Calculated properties

According to r2SCAN+rVV10, K₂AgTaTe₄ in Fddd has a magnetic moment of 0.00 μB/atom. At the r2SCANh level, Mg₂CrNb₂O₈ in C2/c shows a magnetic moment of 0.00 μB/atom. At the r2SCAN level, NaC₁₀NF₁₄ in P1̄ shows a magnetic moment of 0.00 μB/atom. According to r2SCAN, TiMo3Mn2B4 in Amm2 has a magnetic moment of 0.00 μB/atom. According to r2SCAN+rVV10, K₆PbSe₄ in P6₃mc has a magnetic moment of 0.00 μB/atom. According to r2SCAN+rVV10, BaYAgTe₃ in Cmcm has a magnetic moment of 0.00 μB/atom. At the r2SCAN+rVV10 level, I-Cu2WS4 in I-42m shows a magnetic moment of 0.00 μB/atom. According to r2SCAN, NbPt₆Ga in Fm3̄m has a magnetic moment of 0.00 μB/atom. According to HSE06+D3, Au₂(SeO₃)₂(SeO₄) in Cmc2₁ has a magnetic moment of 0.00 μB/atom. At the r2SCAN level, Sr₇In₃O₂ in I4/mmm shows a magnetic moment of 0.00 μB/atom. According to HSE06, InAl2P3 in Cmc21 has a magnetic moment of 0.00 μB/atom. According to r2SCAN, Ta₂SbO₆F in Imma has a magnetic moment of 0.00 μB/atom. According to r2SCAN, NaPt₄Cd₈ in I4/mmm has a magnetic moment of 0.00 μB/atom. According to r2SCAN, Ti₂VC₃ in Immm has a magnetic moment of 0.00 μB/atom. According to r2SCAN, Sc₄GaS₃ in I4/mmm has a magnetic moment of 0.00 μB/atom. According to r2SCAN+U, Fe₁₃O₁₅ in P1̄ has a magnetic moment of 0.00 μB/atom. At the r2SCAN+rVV10 level, Os₂Al₃ in I4/mmm shows a magnetic moment of 0.00 μB/atom. At the r2SCAN level, Sc₃CBi in Pm3̄m shows a magnetic moment of 0.00 μB/atom. At the r2SCAN+D4 level, Nb2AsS10 in P21212 shows a magnetic moment of 0.00 μB/atom. According to r2SCAN, Zr₈C₃O₂ in C2/m has a magnetic moment of 0.00 μB/atom. At the r2SCAN+rVV10 level, MgIn2F8 in C2/m shows a magnetic moment of 0.00 μB/atom. At the r2SCAN level, AgCuVO₄ in Pnma shows a magnetic moment of 0.00 μB/atom. At the HSE06 level, CsMg4P3 in P4/mmm shows a magnetic moment of 0.00 μB/atom. At the PBEsol level, SrCo2In9 in P6/mmm shows a magnetic moment of 0.00 μB/atom.